DFT results

Formula	Space group	Method	Atomic volume [Å^3/atom]
cubic silver silicide (AgSi23)	Pm-3n	r²SCAN	22